Task: estimate the PBEsol result for AlB2-type HfB2.
Answer: elastic constant C33 478.2 GPa, elastic constant C44 280.0 GPa, νH 0.134, isotropic aggregate VP 7.316 km/s, S-wave velocity of the polycrystalline material 4.756 km/s and Debye temperature from elastic wave velocities 727.3 K
Experimentally, it has a Poisson's ratio of 0.118 and a Debye temperature of 499 K (calorimetric, low-temperature heat capacity).